At the GGA-PBEsol level, Ta3Ru2Ti (P4/mmm) shows an electrical resistivity at 300 K of 38.4 μΩ cm.
According to GGA-PBE, Cu3Au-type HfRh3 ((001) plane strained biaxially by -2.4%) has a DOS near E_F (about ±0.2 eV) of 0.858 states/eV per atom and an average band velocity magnitude at E_F of 4.449 10⁵ m/s.
According to PET-OMat-S (machine-learned potential), Ta2Mo3 (R-3m) has a C44 of 103.7 GPa, a VRH Poisson's ratio of 0.330, an aggregate compressional wave velocity V_P of 5.186 km s⁻¹, a transverse sound velocity v_t of the polycrystalline aggregate of 2.615 km s⁻¹ and a Debye temperature Θ_D from the average sound velocity of 341.8 K.
According to SevenNet-0 (machine-learned potential), NbSiC2 (P-4m2) has a formation enthalpy of 0.00 eV/atom.